Relaxed structures from a DFT study of an adlayer of CH2CHCH2 on Al-terminated NiAl(100)

They can include metastable forms and reference structures, such as a clean host or a free molecule. Learned potentials proposed many of the starting structures, and made any amorphous part.

A slab (Al48C21H35Ni36), relaxed in rev-vdW-DF2 with the first 48 atoms held:
140
Lattice="10.3862 0 0 -3.9947 9.5872 0 0 0 27.5" pbc="T T F"
Al 1.997 0.4 6
Al 5.992 1.198 6
Al -0.399 1.997 6
Al 3.595 2.796 6
Al 7.59 3.595 6
Al 1.198 4.394 6
Al 5.193 5.193 6
Al -1.198 5.992 6
Al 2.796 6.791 6
Al 6.791 7.59 6
Al 0.399 8.389 6
Al 4.394 9.188 6
Ni 0 0 7.44
Ni 3.995 0.799 7.44
Ni 7.989 1.598 7.44
Ni 1.598 2.397 7.44
Ni 5.593 3.196 7.44
Ni -0.799 3.995 7.44
Ni 3.196 4.794 7.44
Ni 7.19 5.593 7.44
Ni 0.799 6.392 7.44
Ni 4.794 7.19 7.44
Ni -1.598 7.989 7.44
Ni 2.397 8.788 7.44
Al 1.997 0.4 8.881
Al 5.992 1.198 8.881
Al -0.399 1.997 8.881
Al 3.595 2.796 8.881
Al 7.59 3.595 8.881
Al 1.198 4.394 8.881
Al 5.193 5.193 8.881
Al -1.198 5.992 8.881
Al 2.796 6.791 8.881
Al 6.791 7.59 8.881
Al 0.399 8.389 8.881
Al 4.394 9.188 8.881
Ni 0 0 10.321
Ni 3.995 0.799 10.321
Ni 7.989 1.598 10.321
Ni 1.598 2.397 10.321
Ni 5.593 3.196 10.321
Ni -0.799 3.995 10.321
Ni 3.196 4.794 10.321
Ni 7.19 5.593 10.321
Ni 0.799 6.392 10.321
Ni 4.794 7.19 10.321
Ni -1.598 7.989 10.321
Ni 2.397 8.788 10.321
Al -0.395 1.976 11.738
Al 7.577 3.57 11.735
Al 1.194 4.398 11.734
Al 5.185 5.182 11.719
Al -1.198 5.988 11.722
Al 2.8 6.812 11.736
Al 6.809 7.604 11.73
Al 2.006 0.403 11.755
Al 5.98 1.205 11.769
Al 3.596 2.764 11.756
Al 0.411 8.422 11.758
Al 4.379 9.196 11.756
Ni 7.168 5.57 13.049
Ni -0.798 3.968 13.133
Ni 3.202 4.773 13.069
Ni 0.792 6.444 13.133
Ni 4.834 7.208 13.117
Ni 7.963 1.589 13.209
Ni 1.614 2.395 13.202
Ni 5.545 3.174 13.222
Ni -1.56 7.98 13.161
Ni 6.387 9.561 13.209
Ni 4.008 0.797 13.305
Ni 2.369 8.857 13.263
Al -1.162 5.918 14.538
Al 2.796 6.841 14.515
Al 1.956 0.358 14.583
Al -0.435 2.042 14.555
Al 7.539 3.648 14.576
Al 1.252 4.446 14.56
Al 5.145 5.225 14.575
Al 6.872 7.462 14.613
Al 4.411 9.176 14.661
Al 5.996 1.237 14.764
Al 3.572 2.832 14.75
Al 0.325 8.333 14.767
H 5.043 7.595 16.253
C 1.728 5.119 16.42
C 4.316 5.515 16.411
C -1.979 5.602 16.384
C 2.907 6.101 16.373
H 7.697 1.507 16.464
H 1.718 2.646 16.52
C 7.587 4.322 16.462
C -2.811 6.863 16.456
C 5.007 8.66 16.522
H 6.04 9.005 16.469
C 1.67 0.533 16.652
C 6.694 1.131 16.703
C 1.05 1.801 16.665
C -0.305 2.138 16.69
H 4.99 2.972 16.75
H 0.823 5.683 16.687
H 6.791 0.045 16.776
H 4.138 1.483 16.761
C 3.974 2.568 16.784
H -2.15 7.676 16.774
H 1.597 8.072 16.806
C 0.549 8.408 16.824
H -0.498 3.198 16.879
H 6.588 4.522 16.88
H 4.308 4.558 16.909
H 2.707 0.53 16.977
H 4.977 6.134 17.031
H 0.605 9.488 17.015
H 9.365 1.442 17.129
H 8.048 3.58 17.123
H -1.185 5.594 17.146
H -2.87 9.285 17.078
H 1.865 4.366 17.211
H 2.804 6.835 17.186
H 6.773 6.786 17.212
C 4.564 8.724 17.932
C 6.335 1.659 18.041
C -0.096 7.77 17.997
C 3.37 2.87 18.117
H 0.008 6.685 18.087
H 6.417 2.74 18.18
H 3.573 8.321 18.16
H 2.51 2.256 18.405
H 4.675 4.365 18.939
H 6.296 9.573 18.857
C -0.706 8.399 19.014
C 5.286 9.175 18.97
C 5.987 0.941 19.118
C 3.803 3.719 19.062
H 1.892 9.443 19.1
H -0.805 9.487 19.054
H -1.113 7.837 19.856
H 3.282 3.785 20.019
H 4.874 9.167 19.98
H 5.77 1.436 20.066

A slab (Al48C21H35Ni36), relaxed in rev-vdW-DF2 with the first 48 atoms held:
140
Lattice="10.3862 0 0 -3.9947 9.5872 0 0 0 27.5" pbc="T T F"
Al 1.997 0.4 6
Al 5.992 1.198 6
Al -0.399 1.997 6
Al 3.595 2.796 6
Al 7.59 3.595 6
Al 1.198 4.394 6
Al 5.193 5.193 6
Al -1.198 5.992 6
Al 2.796 6.791 6
Al 6.791 7.59 6
Al 0.399 8.389 6
Al 4.394 9.188 6
Ni 0 0 7.44
Ni 3.995 0.799 7.44
Ni 7.989 1.598 7.44
Ni 1.598 2.397 7.44
Ni 5.593 3.196 7.44
Ni -0.799 3.995 7.44
Ni 3.196 4.794 7.44
Ni 7.19 5.593 7.44
Ni 0.799 6.392 7.44
Ni 4.794 7.19 7.44
Ni -1.598 7.989 7.44
Ni 2.397 8.788 7.44
Al 1.997 0.4 8.881
Al 5.992 1.198 8.881
Al -0.399 1.997 8.881
Al 3.595 2.796 8.881
Al 7.59 3.595 8.881
Al 1.198 4.394 8.881
Al 5.193 5.193 8.881
Al -1.198 5.992 8.881
Al 2.796 6.791 8.881
Al 6.791 7.59 8.881
Al 0.399 8.389 8.881
Al 4.394 9.188 8.881
Ni 0 0 10.321
Ni 3.995 0.799 10.321
Ni 7.989 1.598 10.321
Ni 1.598 2.397 10.321
Ni 5.593 3.196 10.321
Ni -0.799 3.995 10.321
Ni 3.196 4.794 10.321
Ni 7.19 5.593 10.321
Ni 0.799 6.392 10.321
Ni 4.794 7.19 10.321
Ni -1.598 7.989 10.321
Ni 2.397 8.788 10.321
Al 1.981 0.357 11.719
Al -0.443 1.977 11.744
Al 3.622 2.823 11.679
Al 1.199 4.382 11.723
Al 2.822 6.823 11.745
Al 0.406 8.388 11.717
Al 6.01 1.23 11.765
Al 7.599 3.606 11.787
Al 5.219 5.219 11.79
Al -1.229 5.969 11.752
Al 6.768 7.558 11.772
Al 4.388 9.193 11.781
Ni 1.582 2.348 12.996
Ni 0.798 6.371 13.004
Ni 3.995 0.813 13.07
Ni -1.607 7.95 13.15
Ni -0.772 3.967 13.209
Ni 3.202 4.847 13.155
Ni 2.402 8.841 13.218
Ni 6.369 9.524 13.192
Ni 7.954 1.615 13.29
Ni 5.656 3.277 13.263
Ni 7.208 5.6 13.349
Ni 4.772 7.208 13.311
Al 3.552 2.791 14.336
Al 0.391 8.455 14.499
Al 2.035 0.441 14.564
Al -0.362 1.934 14.586
Al 1.257 4.285 14.616
Al 2.661 6.783 14.604
Al 5.953 1.265 14.709
Al -0.983 5.986 14.67
Al 6.892 7.609 14.704
Al 7.672 3.686 14.787
Al 5.108 5.238 14.801
Al 4.375 9.207 14.778
H 4.202 0.678 16.244
C 0.546 1.993 16.422
C 1.709 6.362 16.354
C 0.177 6.532 16.369
C -0.046 8.03 16.391
C 1.695 1.003 16.467
C 4.991 1.392 16.52
H 4.497 2.385 16.451
C 1.054 3.417 16.465
H 8.528 2.376 16.558
H -1.078 8.304 16.628
H 2.794 9.128 16.637
H 3.795 4.208 16.692
H 2.036 5.385 16.718
H 5.747 7.026 16.693
C 6.652 7.657 16.692
C 7.811 3.194 16.755
C 4.737 4.778 16.79
C 3.88 8.977 16.764
H 5.545 4.036 16.898
H 0.31 4.093 16.904
H 4.011 7.898 16.94
H 1.425 0.093 17.009
H 2.552 1.428 17.009
H 6.868 2.677 16.981
H 6.312 8.654 16.989
H 1.96 3.489 17.095
H 2.126 7.063 17.099
H -0.171 1.787 17.235
H 0.599 8.492 17.155
H -0.256 6.046 17.263
H -2.502 6.049 17.485
C -2.802 7.082 17.675
H -1.117 4.355 17.94
C 8.311 0.138 17.97
C 5.259 1.148 17.965
H 8.039 1.192 18.02
C 8.279 3.892 17.978
C 4.696 5.527 18.076
H 5.813 0.242 18.228
H 5.644 5.959 18.409
H 2.686 5.16 18.718
H 4.238 2.824 18.814
C -2.34 7.667 18.791
C 3.66 5.609 18.925
C 4.803 1.903 18.974
C 4.94 9.217 19.044
H 5.229 8.168 19.114
H -2.603 8.691 19.066
C 7.633 3.941 19.151
H 6.647 3.494 19.287
H -1.66 7.135 19.46
H 9.171 0.269 19.897
H 3.763 6.132 19.877
H 4.997 1.618 20.01
H 8.073 4.451 20.01
